rhombohedral F6InSc (R-3), carriers: electrons
functional: a calculation of masses (PBEsol's bands fitted to HSE06's, without spin-orbit coupling)
HSE06 conduction-band effective mass in the light-mass direction: 0.67 m0
effective mass m* of electrons along the axis of largest mass from the HSE06 hybrid functional: 0.71 m0
density of states effective mass for electrons m_de with the HSE06 hybrid functional: 0.68 m0
assured DOS mass m_d* for electrons from HSE06: 0.68 m0
HSE06 Fermi surface complexity factor for electrons: 1.0
assured Fermi surface complexity factor for electrons from HSE06: 1.0